aqueous ligand substitution [Hf(H3SiO4)(OH)3(H2O)2] + H4SiO4 → [Hf(H3SiO4)2(OH)2(H2O)2] + H2O, ligand, in any protonation state: silicate / LC-ωPBE-D3(BJ)/SMD//B3LYP-D4 with no outer waters (remark: not checked against measurements, and ωB97M-V/SMD's mean absolute error on binding constants is 8.1 log units) / decimal logarithm of the equilibrium constant K at 25 °C 5.3
gaseous ZnF(OH), name: fluoro(hydroxo)zinc / ωB97M-V without VV10//ωB97X-D3(BJ) (remark: not checked against measurements) / electronic contribution to the mean static polarizability 3.93 Å3
hydroxylated monoclinic ZrO2(-111) facet bearing 4.5 bridging OH groups per square nanometer, reaction O-H* + HfCp(NMe2)3 → O-Hf(NMe2)3* + CpH (HfCp(NMe2)3 = (cyclopentadienyl)tris(dimethylamido)hafnium), at a gas pressure of 10 Pa, in a 1.33 nm² simulation cell / transition-state theory on rev-vdW-DF2//r²SCAN+rVV10 (remark: this method missed its lab check on sticking probabilities; a lower, reacted state exists; includes a rearrangement of the surface; other bonds change too; with estimated vibrations) / log10 of the net rate per site in s⁻¹ at 150 °C, ignoring competing reactions -2.5 / log10 of the net rate per site in s⁻¹ at 250 °C, ignoring competing reactions -3.2 / log10 of the net rate per site in s⁻¹ at 350 °C, ignoring competing reactions -3.6 / log10 of the net rate per site in s⁻¹ at 450 °C, ignoring competing reactions -3.9
reaction 1/2 [RhCl(CO)2]2(g) → Rh(s) + 1/2 Cl2(g) + 2 CO(g) / ωB97M-V with measured sublimation enthalpies (remark: this method missed its lab check) / enthalpy of reaction at 298 K 1.49 eV
asymmetric 71° grain boundary (0 -1 1)/(2 -3 1) in δ-Ni2Si / DFT (r2SCAN) (remark: not checked against measurements) / grain-boundary energy γGB 0.61 J m⁻²
clean Mo(110) vs. amorphous Ta2O5 with 4.7 OH/nm², initial uptake of tricarbonyl(cycloheptatriene)molybdenum with no inhibitor, precursor partial pressure 10 Pa / transition-state theory on optB88-vdW//r²SCAN+rVV10 (no better than guessing on published processes) (remark: r2SCAN+rVV10 missed its lab check on sticking probabilities; first steps on ideal surfaces, not a film's selectivity; one patch of a glass that a learned potential made; the limits are for a further step that takes 1 s or no time; the slab has a lower form; this approach missed its lab check on selectivity; uptake on Mo(110) may be too high) / lower bound on the uptake rate on Mo(110) relative to that on Ta2O5 at 150 °C, as log10 0.0 / lower bound on the uptake rate on Mo(110) relative to that on Ta2O5 at 250 °C, as log10 4.5 / lower bound on the uptake rate on Mo(110) relative to that on Ta2O5 at 350 °C, as log10 4.7 / upper limit of the log10 uptake-rate ratio Mo(110)/Ta2O5 at 150 °C 7.7 / upper limit of the log10 uptake-rate ratio Mo(110)/Ta2O5 at 250 °C 8.2 / upper limit of the log10 uptake-rate ratio Mo(110)/Ta2O5 at 350 °C 7.9
intermediate in the aqueous cleavage of the Si-O bond of Si(CH3)3-OSi(CH3)2(OSi(CH3)3) by OH⁻, 3 further explicit waters, etchant at 1 mol/L, associative path; at this point: adduct / ωB97M-V/SMD//B3LYP-D4 / Wiberg index of the scissile Si–O bond to the leaving group 0.46 / IAO atomic charge at the Si centre 1.50 e / intrinsic atomic orbital (IAO) charge of the departing oxygen -1.00 e
isolated Ru atom dissolved in sp²-bonded a-BN, +1 charge state, Fermi level at the middle of the gap, averaged over supercells using the most stable site in each / r²SCAN+rVV10 on r²SCAN geometries (remark: not checked against measurements; the glass is a bond-switching model; the glass settled further in some cells) / dissolution energy relative to bulk Ru 2.68 eV / insertion energy relative to an isolated Ru atom -3.99 eV
Si(100)-(2×1), with one F on each dimer atom, etch step (*Si)2(*SiF)SiF + H2O(g) → (*Si)2(*SiF)Si(OH) + HF(g) (H2O replacing F), 1.18 nm² cell / r²SCAN+rVV10 / Si-O distance at the transition state (a bond that the reaction forms) 1.82 Å / F-H distance at the transition state (a bond that the reaction forms) 1.34 Å / scissile O–H bond length in the transition structure 1.08 Å / scissile Si–F bond length in the transition structure 2.09 Å / lower bound for the imaginary wavenumber at the transition state 480 1/cm
LaMg4Cu (space group P-62m), r2SCAN structure / hybrid DFT (HSE06) / resistivity–mean free path product for transport along a, constant-λ approximation 36.6 ×10⁻¹⁶ Ω m² / c-axis ρ₀λ figure of merit in the constant-mean-free-path approximation 9.62 ×10⁻¹⁶ Ω m² / ρ·λ (constant-MFP model, with ρ taken as 3/Tr σ) 18.9 ×10⁻¹⁶ Ω m²
amorphous SiO2 with one OH group to six Si (modelled as Si36O75H6), one CO2 molecule, at one cell's bottleneck, in a ring of 10 Si and 10 O atoms, centred 1.91 Å from the nearest atom of the undisturbed glass, closest contact O to H 2.18 Å / r²SCAN+rVV10 (remark: not checked against measurements; the glass is a bond-switching model) / ETS − E_gas for permeation (TS: highest point of the easiest path through the glass, gas: free-gas reference state) 0.88 eV / bottleneck energy of the easiest diffusion path through the glass, relative to the most stable site 1.28 eV / zero-point energy correction to the permeation barrier 0.05 eV
fluorinated monoclinic HfO2(-111), with 18.3 F per nm², etch step *HfF4 + *O + HF(g) + HF(g) → *HfF4-F + *O-H + HF(g) (HF splitting its H-F bond over HfF4 and O, with a second HF as the proton's relay), at a site where one Hf atom starts bonded to O at 1.96, O at 1.98, O at 2.22, F at 2.01, F at 2.05, F at 2.14, F at 2.34 Å, 1.31 nm² cell / transition-state theory on HSE06-D3(BJ)//r²SCAN+rVV10 (remark: not checked against measurements; the products lie above the transition state; the surface is metastable, as it has a lower form) / log10 k (k in s⁻¹) at 25 °C, starting from the adsorbed state -10.6 / log10 k (k in s⁻¹) at 250 °C, starting from the adsorbed state -0.8 / log10 k (k in s⁻¹) at 600 °C, starting from the adsorbed state 4.4
low-density amorphous structure of InGaZnO4 at 5.24 grams per cubic centimetre, O atom (of a hydroxyl; neighbours In at 2.22 Å (which has 5 O), In at 2.25 Å (6 O), In at 2.30 Å (5 O); H at 0.969 Å; 0.97 Å from the defect) at interstitial H (charge +1; as a hydroxyl; nearest metals In at 2.6 Å, In at 2.7 Å, In at 2.7 Å, Zn at 2.7 Å and Zn at 3.6 Å), 1 eV smearing, energy calibration from the experimental ZnO peak position / r²SCAN with half a core hole (remark: not checked against measurements; a learned potential made the glass) / O K-edge σ_abs at peak 1 of 3 0.98 Mb / X-ray absorption cross-section σ at the 2nd of 3 O K-edge peaks 1.03 Mb / O K-edge XANES peak cross-section (peak 3 of 3) 0.55 Mb
dissociative electron attachment to gas-phase MoHF yielding F⁻ and MoH / B2GP-PLYP-D3(BJ)//ωB97X-D3(BJ) (remark: not checked against measurements) / thermochemical reaction threshold ΔE(0 K) 1.69 eV
amorphous Ga-Zn mixed oxide with a molar Ga-to-Zn ratio of 1:1, Zn atom (with a share of the trapped electrons; neighbours O at 1.93, 1.97 and 2.10 Å; nearest metal Zn at 2.44 Å; 2.42 Å from the defect) at interstitial H (charge -1; as a hydroxyl; nearest metals Ga at 2.4 Å, Zn at 2.4 Å, Zn at 2.7 Å, Zn at 3.1 Å and Zn at 3.2 Å) / LAK ΔSCF on r²SCAN geometries (remark: not checked against measurements; a learned potential made the glass; metals trap two of the electrons, and in HSE06 such forms are almost never as stable as charge +1; includes a lasting rearrangement of the glass; without the cell's charged background, about 0.2 eV higher per unit of positive charge) / ΔBE(Zn 2p) relative to the Zn mean in the defect-free film 0.24 eV
polar o-ZrO2 with 6.25% of the cations replaced by Al and 1.56% of the O sites left vacant as compensation, (001) growth plane, -3% biaxial strain, disorder represented by a single quasi-random Zr30Al2O63 supercell / r²SCAN+rVV10 / mean Born effective charge on Al atoms 3.39 e / mean Born effective charge on Zr atoms 5.33 e / mean Born effective charge on O atoms -2.65 e
protolytic elimination of HF from MoO2F2 + HCOOH to form MoO2(HCOO)F in the gas phase / collision-limit rate theory on PW6B95-D3(BJ)//ωB97X-D3(BJ) (remark: the same calculation in ωB97M-V missed its lab check on rates; no saddle was found, and the real rate may be far lower; a second search found a slower path, over a saddle) / upper-bound log₁₀[k∞(100 °C)/(cm³ molec⁻¹ s⁻¹)] -13.0 / upper-bound log₁₀[k∞(200 °C)/(cm³ molec⁻¹ s⁻¹)] -12.5 / upper-bound log₁₀[k∞(300 °C)/(cm³ molec⁻¹ s⁻¹)] -12.1 / upper-bound log₁₀[k∞(400 °C)/(cm³ molec⁻¹ s⁻¹)] -11.9
NiBi3 (space group Pnma, orthorhombic), structure optimized with r2SCAN, axes chosen so that c > a > b / LAK (remark: without dispersion, so weakly bound layers or chains may lie too far apart) / vF (Fermi-surface average) 4.68 ×10⁵ m/s
interstitial H in a non-crystalline In-Ga-Zn mixed oxide (In:Ga:Zn = 3:2:1 by moles of metal), average over sites, Fermi energy at the conduction band bottom, with respect to ½H2 / HSE06 (relaxed in HSE06) (remark: a learned potential made the glass; not checked against measurements) / formation energy in charge state +1 -0.77 eV / ΔEf for q = -1, considering only hydridic H for q = -1 1.20 eV
sixth transition state in the aqueous cleavage of the Si-N bond of Si(NHSiH3)3-NH2 (a cluster model of silicon nitride) by water (helped by H3PO4), 3 further explicit waters, etchant at 1 mol/L, associative path; at this point: Si-N breaks / B3LYP-D4/C-PCM / interatomic distance r(Si-N) for the bond to the departing group 2.629 Å / imaginary frequency (absolute value) 110 1/cm
one O atom filling a single Si vacancy in the uppermost plane of the Co/Si-terminated CoSi (100) facet, O shifts off the site during geometry optimization / rev-vdW-DF2 (remark: this method missed its lab check on pure metals) / energy of segregation from the corresponding site 4.4 Å deep to this site (negative if favorable) -1.76 eV
OH-terminated amorphous SiO2 (4.1 OH nm⁻²), reaction [C2H3O2]* + CoCp2 → C5H5* + [C2H3O2]Co(C5H5) (CoCp2 = bis(cyclopentadienyl)cobalt) at a full inhibitor layer of acetic acid (bound by AcOH + OH* → C2H3O2* + H2O; 3.4 per nm²), less one molecule per cell,, at a gas pressure of 10 Pa, in a 1.45 nm² simulation cell / transition-state theory on HSE06-D3(BJ)//r²SCAN+rVV10 (remark: not checked against measurements; a higher saddle may lie on the way; from a constrained structure, not a true saddle; one patch of a glass that a learned potential made; the slab has a lower form; with estimated vibrations) / log10 of the net rate per site in s⁻¹ at 150 °C, ignoring competing reactions -21.7 / log10 of the net rate per site in s⁻¹ at 250 °C, ignoring competing reactions -17.8 / log10 of the net rate per site in s⁻¹ at 350 °C, ignoring competing reactions -15.1
β-Si3N4(0001) surface terminated with 6.0 NH2 and 6.0 NH per nm², band of the antisymmetric N-H stretch of weakly hydrogen-bonded NH2 bonded to Si (4 modes per cell) at the reacting site after the step N-H* + MoF6 → N-MoF5* + HF, cell area 1.5 nm² / rev-vdW-DF2 (remark: such values missed their lab check in r2SCAN+rVV10; the product may have lower forms) / intensity-weighted band center in the harmonic approximation 3506 1/cm
TaC (space group Fm-3m), interstitial W / PBEsol on r²SCAN geometries (remark: not checked against measurements) / dissolution energy of W, referenced to bulk W 11.70 eV